First-principles data

Stillinger-Weber (force field) run on trigonal CdSeTeZn in #156, +2.4% uniaxial deformation along [11-20] finished: total energy per atom referenced to zero strain = 2.995 meV/atom, uniaxial stress (+ tensile, − compressive) = 1.442 GPa
PET-OMat-S (machine-learned potential) run on MoNb2S6Se2W, two-dimensional structure, under an in-plane biaxial strain of +0.75% finished: total energy per atom referenced to zero strain = 1.365 meV/atom, average in-plane stress (tensile positive) = 0.912 N/m
PBEsol+D3(BJ) run on orthorhombic As2B3P in #44, +2.4% (100) biaxial strain, out-of-plane dimension fixed finished: total energy per atom referenced to zero strain = 17.55 meV/atom, avg. in-plane stress (+ = tension) = 8.965 GPa
PET-OMAD-S+D3(BJ) (machine-learned potential) run on monoclinic ordered Hf0.5Zr0.5Cl4 in #3, (001) plane strained biaxially by +3% finished: total energy per atom referenced to zero strain = 4.773 meV/atom, avg. in-plane stress (+ = tension) = 0.893 GPa
PET-OMat-S (machine-learned potential) run on trigonal Co2MnPb2Ru in #164, +1.5% uniaxial deformation along [1-100] finished: total energy per atom referenced to zero strain = 1.337 meV/atom, uniaxial stress (+ tensile, − compressive) = 1.767 GPa
PBE+D3(BJ) run on orthorhombic I2SSb2Se in #31, +2.4% uniaxial deformation along [010] finished: total energy per atom referenced to zero strain = 1.479 meV/atom, uniaxial stress (+ tensile, − compressive) = 0.666 GPa
MACE-MPA-0 (machine-learned potential) run on Cd2SSe in P3m1, +3% biaxial strain in the (11-20) plane finished: total energy per atom referenced to zero strain = 10.60 meV/atom, avg. in-plane stress (+ = tension) = 2.034 GPa
PBE run on monoclinic ordered NiSi0.75Ge0.25 in #6, +2% uniaxial deformation along [100] finished: total energy per atom referenced to zero strain = 2.580 meV/atom, uniaxial stress (+ tensile, − compressive) = 2.917 GPa
PBE run on tetragonal CoFe2Pd in #123, (001) plane strained biaxially by -2.4% (remark: doubtful) finished: total energy per atom referenced to zero strain = 8.129 meV/atom
MACE-MPA-0 (machine-learned potential) run on tetragonal ordered Hf0.5Zr0.5N in #129, sheared by +3.6% between the [100] and [001] axes finished: total energy per atom referenced to zero strain = 5.033 meV/atom, σ_shear = 3.773 GPa
SevenNet-l3i5+D3(BJ) (machine-learned potential) run on monoclinic Hf2S5Se3Sn2 in #8, sheared by +1.5% between the [010] and [100] axes finished: total energy per atom referenced to zero strain = 0.520 meV/atom, σ_shear = 0.475 GPa
MACE-MPA-0 (machine-learned potential) run on AlB3P4 in P-43m, +4.5% uniaxial strain along [111], other dimensions held finished: total energy per atom referenced to zero strain = 16.28 meV/atom, uniaxial stress (+ tensile, − compressive) = 8.277 GPa